Computed values

According to HSEsol, ZrCrN$_{2}$ in P$\bar{3}$m1 (remark: not the ground state) has a calculated band gap of 0.0 eV.
According to DFT (PBE), BST 50/50 in P4mm (-0.8% (001) biaxial strain) has a lattice constant a of 5.565 Å, a lattice constant c of 4.133 Å, a density of 5.405 g/cm³, a mean distance to the nearest neighbour of 2.069 Å, a shortest distance from O to its first shell of neighbours of 1.828 Å and a longest distance from O to its first shell of neighbours of 1.978 Å.